First-principles data

HSE gives an O vacancy with added NH near the interface of SiO2 on the polar faces of GaN (0.7 Å deep in a-SiO2 on Ga-face GaN (0001), interface 1) (remark: one site in one model; not checked against measurements) a passivation reaction energy (negative if exothermic) exchanging atoms with N2 molecules and H2 molecules (Fermi level at mid-gap of GaN) of -2.51 eV and a passivation reaction energy (negative if exothermic) from NH3, releasing H2 (Fermi level at mid-gap of GaN) of -1.40 eV.
HSE gives an O vacancy with added NH near the interface of amorphous HfO2 on amorphous SiO2 (1.2 Å into the amorphous HfO2 from interface 1) (remark: one site in one model; a nearby site is lower; a lower state of another sort isn't counted; a lower structure may be missing; not checked against measurements) a passivation reaction energy (negative if exothermic) exchanging atoms with N2 molecules and H2 molecules (Fermi level at mid-gap of amorphous HfO2) of -1.30 eV and a passivation reaction energy (negative if exothermic) from NH3, releasing H2 (Fermi level at mid-gap of amorphous HfO2) of -0.19 eV.
r²SCAN predicts that a Si dangling bond (backed by three Si) with added NH2 near the HfO2/Si(001) interface (0.7 Å from the bottom HfO2/Si(001) interface (interface 2), on the Si side) (remark: one site in one model; the site was built around H, so may be tight; a lower structure may be missing; the passivant also bonds to other atoms; its depth differs with its charge; not checked against measurements) has a passivation reaction energy (negative if exothermic) exchanging atoms with N2 molecules and H2 molecules (Fermi level at mid-gap of Si) of -2.75 eV and a passivation reaction energy (negative if exothermic) from NH3, releasing 1/2 H2 (Fermi level at mid-gap of Si) of -1.77 eV.
HISS predicts that V_S with NH added near the interface between amorphous HfO2 and monolayer MoS2 (at a depth of 1.5 Å in single-layer MoS2 from interface 1) (remark: one site in one model; the passivant doesn't stay bonded at the defect; includes a wider rearrangement of the stack; not checked against measurements) has a passivation reaction energy (negative if exothermic) exchanging atoms with N2 molecules and H2 molecules (Fermi level at mid-gap of monolayer MoS2) of -3.18 eV and a passivation reaction energy (negative if exothermic) from NH3, releasing H2 (Fermi level at mid-gap of monolayer MoS2) of -1.95 eV.